With the study of adsorption in BEEF-vdW (on RPBE's structures), we obtain for a (001) slab of Ba$_{32}$Ga$_{12}$O (space group #1) a spread of the adsorption energy of N over BEEF-vdW's ensemble of 0.60 eV.

Calculations on a (001) slab of W$_2$Os$_3$Ir$_3$ (space group #11) (slab: large) with the study of adsorption in BEEF-vdW (on RPBE's structures) yield a spread of the adsorption energy of N over BEEF-vdW's ensemble of 0.26 eV, a spread of the adsorption energy of O over BEEF-vdW's ensemble of 0.16 eV and a spread of the adsorption energy of N less that of O over BEEF-vdW's ensemble of 0.29 eV.

Calculations on a (110) slab of Fe$_3$Si (space group #225) (slab: large) with the study of adsorption in BEEF-vdW (on RPBE's structures) yield a spread of the adsorption energy of N over BEEF-vdW's ensemble of 0.33 eV, a spread of the adsorption energy of O over BEEF-vdW's ensemble of 0.21 eV and a spread of the adsorption energy of N less that of O over BEEF-vdW's ensemble of 0.26 eV.